Compound, Space group, Functional, Result, experiment
BaAl2O4, I-4, r2SCAN, mass density 3.80 g cm⁻³; formation energy ΔEcp relative to the most competing phases 55 meV atom⁻¹; cohesive energy (E_coh) 6.21 eV/atom, BaAl2O4 (P63): density 3.99 g/cm³
La2Mn2Si2O, P42/nmc, r2SCAN, mass density 5.46 g cm⁻³; cohesive energy (E_coh) 5.03 eV/atom; DOS at the Fermi level 0.579 per eV per atom, -
cubic perovskite TlMnCl3, Pm-3m, r2SCAN+U, mass density 4.78 g cm⁻³; formation energy ΔEcp relative to the most competing phases 15 meV atom⁻¹, TlMnCl3 (phase not stated): density 4.76 g/cm³ (immersion in toluene)
LiYMn2Si2 (lithium yttrium manganese silicide), P4mm, r2SCAN, mass density 3.97 g cm⁻³; formation energy ΔEcp relative to the most competing phases 87 meV atom⁻¹; cohesive energy (E_coh) 4.03 eV/atom; DOS at the Fermi level 0.16 per eV per atom, -
HfVOs2P2 (hafnium vanadium osmium phosphide), P-62m, r2SCAN, mass density 13.06 g cm⁻³; formation energy ΔEcp relative to the most competing phases 49 meV atom⁻¹; cohesive energy (E_coh) 6.42 eV/atom, -
Ba3Fe2O5Br2, I4/mmm, r2SCAN, mass density 5.69 g cm⁻³; formation energy ΔEcp relative to the most competing phases 44 meV atom⁻¹; cohesive energy (E_coh) 5.08 eV/atom, -
VMn, Pm-3m, PBEsol, mass density 7.70 g cm⁻³; DOS at the Fermi level 0.30 per eV per atom, -
CsFe2AsS, I4mm, r2SCAN, mass density 5.04 g cm⁻³; formation energy ΔEcp relative to the most competing phases 6 meV atom⁻¹; cohesive energy (E_coh) 3.79 eV/atom, -